Calculated properties

Crystal, Symmetry, Functional, Remark, Energy relative to the composition-weighted average of Ca3SbBr3 and Ca3SbCl3 in their Pm-3m forms [meV atom⁻¹]
Ca3SbBr2Cl, "P4/mmm, no. 123", LDA, doubtful: it includes the strain energy of another functional's geometry, 2.817